Simulation summary

When an ordered alloy with W on 1 of 16 Mo sites in Mo [Im-3m] (neutral Mo15W cell of symmetry Pm-3m, in tension along [100], other stresses relaxed) is calculated with r2SCAN, the length of the most stretched Mo–Mo bond at 0% tensile strain is 3.150 Å, the length of the most stretched Mo–Mo bond at 1% tensile strain is 3.182 Å, the length of the most stretched Mo–Mo bond at 2.5% tensile strain is 3.229 Å, the length of the most stretched Mo–Mo bond at 5% tensile strain is 3.310 Å, the length of the most stretched Mo–Mo bond at 7.5% tensile strain is 3.391 Å and the length of the most stretched Mo–Mo bond at 10% tensile strain is 3.473 Å.